{"compound": "gas-phase reaction Hf(SiMe3)(OMe)3 → Hf(OMe)3 + SiMe3", "method": "a collision-limit estimate on ωB97M-V//PBE0-D3(BJ)", "remark": "not checked against measurements", "log10 of an upper bound on the high-pressure rate constant in s⁻¹ (200 °C)": -10.5, "log10 of an upper bound on the high-pressure rate constant in s⁻¹ (300 °C)": -5.2, "log10 of an upper bound on the high-pressure rate constant in s⁻¹ (400 °C)": -1.5}
{"compound": "gaseous CuO", "system": "name: copper monoxide", "method": "CCSD(T)//ωB97X-D3(BJ)", "adiabatic electron affinity [eV]": 1.81}
{"compound": "B adatom on Ir(100)", "method": "rev-vdW-DF2", "net Bader charge on the adsorbate [e]": 0.20, "work function change on adsorption (one adsorbate per 1.19 nm²) [eV]": 0.03, "highest harmonic wavenumber of the adsorbate [cm-1]": 550}
{"compound": "θ-TaN(0001), with a full layer of NH in the places of the next N", "system": "band of the bend of NH bonded to three Ta (the highest in wavenumber of 3 such; 3 modes per cell), 0.9 nm² cell", "method": "PBEsol", "remark": "not checked against measurements; this method's intensities are noisy here, and weak ones by twofold or more; an idealized termination", "infrared intensity (per cell, field normal to the surface) [km/mol]": 0.0}